First-principles data

formula	symmetry	theory	result
Ca2ZnWN4	Pmn2_1	DFT (r2SCAN)	centre of the most intense infrared absorption band 643 cm-1; IR intensity of the most intense mode 2164 km/mol; sum of IR intensities 7908 km/mol; max. polar LO freq. 925 cm-1
PrPtSb	P6_3mc	DFT (r2SCAN)	temperature coefficient of resistivity at 300 K 0.34 % per K; resistivity ρ at T = 77 K 12 uOhm cm; electrical resistivity ρ at 300 K of a 8 nm wire oriented along the most favourable of the three axes 87 uOhm cm; current-weighted carrier mean free path ℓ (300 K) 9.6 nm; Drude lifetime τD at T = 300 K 15 fs; electronic thermal conductivity from the Wiedemann–Franz law at 300 K 13 W/m-K